Within PBEsol, Co4Pt5Cu in P4/mmm is found to have a density of states within about 0.4 eV of the Fermi level of 1.057 states/eV per atom, a spin polarisation near the Fermi level of -49.08 % and a largest spin moment on one atom of 1.908 μB. Within LDA, TaPd2 in Immm is found to have a density of states within about 0.4 eV of the Fermi level of 0.588 states/eV per atom.